- reconstruction of clean monoclinic HfO2(001) in which 2 Cl were then put in place of O at 5.7 per nm², recoil ejection of HfCl4 from the surface, kick along the outward normal to the group HfCl4 as a whole with ligands that it shared with its neighbours, which has 2 Hf-O and 3 Cl-Hf bonds to the surface and whose Hf lies 2.26 Å below the highest atom, 1.06 nm² cell at 0 K: HSE06 on r2SCAN geometries (remark: not checked against measurements) frozen-geometry removal energy E_rem of neutral HfCl4 8.29 eV